Calculated properties

With r2SCAN with HSE06 band edges, we obtain for the a-Al₂O₃/largely disordered AgAl interface, interfacial oxygen 7 nm⁻² (remark: a learned potential made the glass; doubtful) a p-type barrier height of 4.396 eV.

With r2SCAN+rVV10, we obtain for Cmcm CrB(010) on F-43m SiC(100) (remark: this method failed a lab check: work of separation) an interfacial work of separation of 4.91 J/m2.

Calculations on TiC(111)/4H-SiC(0001) interface with interstitial fluorine (3.05×10¹⁴ per cm²) with r²SCAN (remark: the reference site may not be converged; a lone dopant may differ; an idealized interface; this method failed its lab check on Si and Ge) yield a difference in dopant formation energy, interface minus bulk 4H-SiC of -4.24 eV, a ΔE_seg (TiC bulk → interface) of -1.68 eV and an energy of transferring the impurity from bulk 4H-SiC into bulk TiC of -2.56 eV.

With r2SCAN+rVV10 with HSE06 band edges, we obtain for the tetragonal CuAlTe₂ (110)/tetragonal CdSnP₂ (110) interface (remark: not checked against measurements) a valence band offset (film relative to the substrate) of 0.26 eV and a conduction band offset (film relative to the substrate) of 1.17 eV.

Calculations on an orthorhombic CuTe (001)/cubic C (100) junction with r2SCAN+rVV10 yield a closest atomic contact across the interface of 3.26 angstrom and an interfacial dipole of -0.49 eV.

Calculations on the Yb/Si (001) contact with r2SCAN with HSE06 band edges yield an n-type barrier height of 0.08 eV and a p-type barrier height of 1.04 eV. Measurements on Yb on Si find a Schottky barrier for holes of 0.77 eV (p-type Si, not corrected for image force, I-V).

With r2SCAN+rVV10 with HSE06 band edges, we obtain for the monoclinic Cu₂SiS₃ (010)/cubic GaSb (110) interface a valence band offset (film relative to the substrate) of -0.75 eV and a conduction band offset (film relative to the substrate) of 1.14 eV.

Calculations on Ni(111) on Si-ended La2SiO5(010) (X1 oxyorthosilicate structure) with r2SCAN+rVV10 with HSE06 band edges yield an n-type barrier height of 2.40 eV.